Calculations on substitutional arsenic paired with substitutional zinc in Si-I (charge +1, spin 1, about C3v symmetry, nucleus: Si with 4 Si at 2.35 to 2.36 Å, 5.95 Å from the atom with the most spin, mean of 3 alike) with HSE06 (remark: the ground state is unsure; probably depends on the cell's size) yield a net spin within the atom's Voronoi cell of 0.024 electrons, a s-projected spin magnetization within the atom's PAW sphere of 0.001 electrons, an atomic p spin population ρ_p (PAW sphere) of 0.011 electrons and an atomic d spin population ρ_d (PAW sphere) of 0.001 electrons.

Calculations on a ruthenium interstitial in monoclinic HfO2 (space group P21/c) (charge +2, spin 1, about Ci symmetry, nucleus: Hf with 7 O at 2.03 to 2.23 Å, 3.8 Å from the atom with the most spin, mean of 2 alike) with r2SCAN on HSE06 geometries (remark: the ground state is unsure) yield a net spin within the atom's Voronoi cell of 0.004 electrons.

Calculations on interstitial Li in α-quartz SiO2 (space group P3221) (charge 0, spin 1/2, about C1 symmetry, nucleus: Si with 4 O at 1.65 to 1.76 Å, with the most spin) with r2SCAN on HSE06 geometries (remark: this charge is never the stable one; its structure isn't quite that of the measured centre) yield a net spin within the atom's Voronoi cell of 0.510 electrons.

Calculations on a nickel interstitial in 4H-CSi (4H polytype, charge +2, spin 1, about C3v symmetry, nucleus: Si with 4 C at 1.87 to 1.91 Å, 3.97 Å from the atom with the most spin, mean of 3 alike) with DD-PBE0 on HSE06 geometries yield a net spin within the atom's Voronoi cell of 0.025 electrons.

Calculations on aluminum replacing silicon paired with an oxygen interstitial in beta-N4Si3 (space group P63/m) (charge +1, spin 1, about C1 symmetry, nucleus: Si with 4 N at 1.72 to 1.74 Å, 3.49 Å from the atom with the most spin) with DD-PBE0 on HSE06 geometries yield a net spin within the atom's Voronoi cell of 0.005 electrons.